First-principles data

monoclinic S1 Se3 W2 (Cm, No. 8), 2D slab, 2L | r2SCAN+D3(BJ) | cleaving energy: 0.47 J/m^2
hexagonal B1 N1 (P$\bar{6}$m2, No. 187), 2D slab, 2L | DFT (LDA) | cleaving energy: 0.16 J/m^2